{"compound": "Co(acac)3 adsorbed on Co/Si-terminated CoSi2(110)", "system": "acac: acetylacetonate", "method": "rev-vdW-DF2", "change in zero-point vibrational energy (ZPVE) upon adsorption [eV]": -0.07, "net QTAIM charge on the adsorbate [e]": -2.64, "work function change upon adsorption at one adsorbate per 1.62 nm² [eV]": -1.36, "harmonic ν_max of the adsorbate [cm-1]": 3120}
{"compound": "Al(CH3)3 adsorbed on Al-terminated D023-ZrAl3(110)", "method": "rev-vdW-DF2", "remark": "some starts fell apart, so it may be short-lived", "change in zero-point vibrational energy (ZPVE) upon adsorption [eV]": 0.03, "net QTAIM charge on the adsorbate [e]": -1.06, "work function change upon adsorption at one adsorbate per 1.47 nm² [eV]": -0.26, "harmonic ν_max of the adsorbate [cm-1]": 3001}
{"compound": "cyclo-C(CH2)CHCHCHCH_ads at the Rh(100) surface", "method": "rev-vdW-DF2", "change in zero-point vibrational energy (ZPVE) upon adsorption [eV]": 0, "net QTAIM charge on the adsorbate [e]": -0.18, "work function change upon adsorption at one adsorbate per 1.16 nm² [eV]": -0.80, "harmonic ν_max of the adsorbate [cm-1]": 3102}
{"compound": "Ti(N(CH3)2)2Cl2 adsorbed on Si/Ti-terminated C54-TiSi2(131) (axes a < b < c)", "method": "rev-vdW-DF2", "change in zero-point vibrational energy (ZPVE) upon adsorption [eV]": 0.06, "net QTAIM charge on the adsorbate [e]": -0.80, "work function change upon adsorption at one adsorbate per 1.11 nm² [eV]": 0.04, "harmonic ν_max of the adsorbate [cm-1]": 3028}
{"compound": "Sc(Me-amd)3 adsorbed on Sc/Si-terminated ScSi(010) (axes c < a < b)", "system": "Me-amd: N,N'-dimethylacetamidinate", "method": "rev-vdW-DF2", "change in zero-point vibrational energy (ZPVE) upon adsorption [eV]": 0.08, "net QTAIM charge on the adsorbate [e]": -0.69, "work function change upon adsorption at one adsorbate per 1.6 nm² [eV]": -0.87, "harmonic ν_max of the adsorbate [cm-1]": 3070}
{"compound": "Al(iPr-amd)I2 adsorbed on the aluminum-terminated Ni2Al3(10-11) slab", "system": "iPr-amd: N,N'-diisopropylacetamidinate", "method": "rev-vdW-DF2", "remark": "some starts fell apart, so it may be short-lived", "change in zero-point vibrational energy (ZPVE) upon adsorption [eV]": -0.05, "work function change upon adsorption at one adsorbate per 1.93 nm² [eV]": -0.26, "harmonic ν_max of the adsorbate [cm-1]": 3034}
{"compound": "cyclo-[CH(SiI3)CHCHCHCH] on Si-terminated Mo5Si3(110)", "method": "rev-vdW-DF2", "remark": "some starts fell apart, so it may be short-lived", "change in zero-point vibrational energy (ZPVE) upon adsorption [eV]": 0.02, "net QTAIM charge on the adsorbate [e]": -1.36, "work function change upon adsorption at one adsorbate per 1.01 nm² [eV]": -0.29, "harmonic ν_max of the adsorbate [cm-1]": 3087}
{"compound": "HF on the mixed aluminum/ruthenium-terminated RuAl (110) surface", "method": "rev-vdW-DF2", "change in zero-point vibrational energy (ZPVE) upon adsorption [eV]": 0.02, "net QTAIM charge on the adsorbate [e]": -0.10, "work function change upon adsorption at one adsorbate per 1.01 nm² [eV]": 0.31, "harmonic ν_max of the adsorbate [cm-1]": 3270}
{"compound": "adsorbed SiCl3CH3 on Co(0001)", "method": "rev-vdW-DF2", "change in zero-point vibrational energy (ZPVE) upon adsorption [eV]": 0, "net QTAIM charge on the adsorbate [e]": -0.04, "work function change upon adsorption at one adsorbate per 0.85 nm² [eV]": -0.60, "harmonic ν_max of the adsorbate [cm-1]": 3036}
{"compound": "CH3CH(CH3)NC(CH3)NC(CH3)CH3 on the (101) face of Al/Cu-terminated θ-CuAl2", "method": "rev-vdW-DF2", "change in zero-point vibrational energy (ZPVE) upon adsorption [eV]": 0.04, "net QTAIM charge on the adsorbate [e]": -1.54, "work function change upon adsorption at one adsorbate per 1.88 nm² [eV]": -0.74, "harmonic ν_max of the adsorbate [cm-1]": 3116}